At the SevenNet-l3i5 (machine-learned potential) level, a neutral Mg interstitial in MgRuSn4 [I4/mcm] (24-atom cell, from the pure elements) shows a defect formation energy of 1.29 eV. At the PBEsol+D3 level, a sheet of In2SeS [P21/m] (2 layers) shows an E$_{vac}$ − E$_{VBM}$ of 5.67 eV. At the r2SCAN+rVV10 level, neutral antisite Mn on the Ni sublattice in MnNiF$_4$ [Cmmm] (periodic cell with 24 atoms) shows a calculated energy gap between occupied and unoccupied states of 1.829 eV. At the r2SCAN meta-GGA level, the GeSi$_3$O$_8$(100) surface [Cmmm] (d$_{slab}$ = 9.1 Å) shows a calculated direct band gap of 3.539 eV.